We ran PET-MAD-S 1.6 (machine-learned potential) on a (101̄0) slab of 2H-GaSb (14.9-Å-thick slab) and found that its surface energy is 0.49 J/m2. When a (112̄0) slab of NaMoSO (R3m, No. 160) (7.6-Å-thick slab) is calculated with PET-MAD-S 1.6 (machine-learned potential) (remark: doubtful: the cells may differ in a second way, such as a distortion that only some of them made, so their differences needn't come from the stated change), the surface energy is 0.13 J/m2. We ran PET-MAD-S 1.6 (machine-learned potential) on the (110) surface of LiAsSe2 (C2/m) (5.4 Å film) and found that its surface energy is 0.14 J/m2. We ran WC on a (001) slab of CsAlBr₄ (Pnma, No. 62) (15.4-Å-thick slab) and found that its surface energy is 0.05 J/m2. Experimentally, Ag (Fm-3m) has a mean surface energy of 1.14 J/m² (crystal-vapour). We ran PBE on a (112̄0) slab of 2H-Ag (4.4-Å-thick slab) and found that its surface energy is 0.88 J/m2. We ran LDA on a (101̄0) slab of 6H-ZnS (4.4-Å-thick slab) (remark: doubtful: it includes the strain energy of another functional's geometry) and found that its surface energy is 1.07 J/m2. When a (100) slab of γ-CuTi-type ZrAg (5.2-Å-thick slab) is calculated with PET-OMat-S (machine-learned potential), the surface energy is 1.52 J/m2. We ran PET-MAD-S 1.6 (machine-learned potential) on the (11-20) surface of delafossite PdCoO2 (R-3m) (4.3 Å film) and found that its surface energy is 2.01 J/m2. When a (101̄0) slab of O1-LiTiS₂ (8.8-Å-thick slab) is calculated with PBE (remark: doubtful: it includes the strain energy of another functional's geometry), the surface energy is 0.53 J/m2. When a (112̄0) slab of LiNiSSe (P3m1, No. 156) (5.2-Å-thick slab) is calculated with PBE (remark: doubtful: it includes the strain energy of another functional's geometry), the surface energy is 0.58 J/m2. When a (010) slab of ordered Zr₀.₅Hf₀.₅O₂ (Pmmn, No. 59) (7.1-Å-thick slab) is calculated with LDA, the surface energy is 1.39 J/m2. We ran PBE on the (110) surface of OsRuAs4 (P2/m) (5.3 Å film) and found that its surface energy is 0.73 J/m2.